Calculated properties

DFT-HSE06 predicts that a (0001)-oriented rhombohedral intermetallic CoNi₂Al₄ surface (space group R3̄m) (19.4 Å film) (remark: doubtful: it includes the strain energy of another functional's geometry) has a surface energy of 1.76 J/m2.
DFT-r2SCAN gives a (100)-oriented tetragonal intermetallic LaAg₂Zn₂ surface (space group I4/mmm) (8.5 Å film) a surface energy of 0.95 J/m2.
DFT-r2SCAN gives a neutral N vacancy defect (Vac_{N}) (site 4 of 6) in orthorhombic zirconium titanium niobium nitride (Zr₂Ti₃NbN₆) (space group Pmm2) (48-atom cell) a mean outward shift of the defect site's first shell of neighbours of 0.066 Å and a largest shift of a host atom of 0.130 Å.
HSE12s predicts that tetragonal intermetallic BaPtIn₃ (space group P4/nmm) has a calculated band gap of 0.00 eV.
MS0 gives the (112̄0) facet of trigonal niobium molybdenum nitride (NbMoN) (space group P3m1) (7.7 Å film) (remark: doubtful: it includes the strain energy of another functional's geometry) a surface energy of 2.26 J/m2.
vdW-DF-cx gives monoclinic gallium scandium indium nitride (GaScInN₃) (space group Cc) (remark: doubtful: it includes the strain energy of another functional's geometry) an energy of mixing from GaIn2N3 and GaSc2N3 in the Imm2 structure of -5.520 meV/atom.
DFT-PBEsol predicts that cubic intermetallic ScAuAgGa (space group F4̄3m) has an elastic constant C44 of 48.02 GPa and a Poisson's ratio (Hill average) of 0.422.
DFT-PBEsol gives the (100) surface of FrAgS (space group Cmcm) (10.7 Å film) an electron affinity of 2.56 eV.
vdW-DF3-opt1 gives a (101̄1)-oriented rhombohedral intermetallic W₇Ni₆ surface (space group R3̄m) (4.1 Å film) a density of states within about 0.2 eV of the Fermi level of 1.207 states/eV per atom.
r2SCAN+rVV10 gives tetragonal intermetallic Ru₂NiCu (space group P4/mmm) a formation energy of 0.28 eV/atom.
MACE-MPA-0 (machine-learned potential) gives FeCo4Pt (space group P6/mmm) a lowest optical phonon at the zone centre (negative if imaginary) of 60.92 cm⁻¹.
DFT-HSE06 gives the (10-10) surface of ScRu3Sn2 (space group P-3m1) (11.7 Å film) a work function of 3.89 eV.
DFT-PBEsol predicts that the (100) facet of tetragonal hafnium nitride (Hf₅N₄) (space group I4/m) (7.1 Å film) has a density of states within about 0.2 eV of the Fermi level of 0.491 states/eV per atom.
DFT-r2SCAN gives Sc substituting for Bi (Sc_{Bi}) in tetragonal zircon BiVO₄ (1 in 6) a lattice constant a of 7.242 Å, a lattice constant c of 6.387 Å, a mean distance from the doped site to its 8 nearest neighbours of 2.313 Å and a change in volume per atom of -2.842 %.
mBEEF gives Sn substituting for V in corundum-type V2O3 (space group R-3c) (1 in 16) (remark: doubtful: it includes the strain energy of another functional's geometry) a substitution energy of 3.05 eV.
DFT-HSE06 predicts that Cd substituting for Al (Cd_{Al}) in monoclinic In₅AlP₄As₂ (space group Pm) (1 in 4) has a calculated widest gap near the Fermi level of 1.237 eV and a calculated gap between filled and empty levels of 0.000 eV.